At the r2SCAN level, thorium dodecaboride (Fm-3m, cubic) (P = 2.5 GPa) shows a cell parameter a of 7.572 Å, a mass per unit volume of 5.535 g/cc, a mean NN distance of 1.824 Å, a minimum first-shell distance around B of 1.742 Å, a distance from B to its farthest first-shell neighbor of 1.806 Å and a volumetric strain of -1.042 %. Experiment gives ThB12 (fcc, Fm-3m) at ambient pressure a = 7.612 Å.
According to PET-OMat-S+D3(BJ) (machine-learned potential), Cd2PI (R3m, rhombohedral) (-1.5% biaxial strain parallel to (0001), zero out-of-plane strain) (remark: without LO-TO splitting) has a maximum zone-center phonon frequency (no LO-TO splitting) of 298 cm-1.
At the PBE level, Fe7Tb3C2 (P63/mmc, hexagonal) shows a formation energy from the elements of -0.10 eV atom⁻¹.
According to rev-vdW-DF2, PtZrS2Se2 (P2/m, monoclinic) (remark: doubtful: it includes the strain energy of another functional's geometry) has a formation energy from the elements of -0.90 eV atom⁻¹.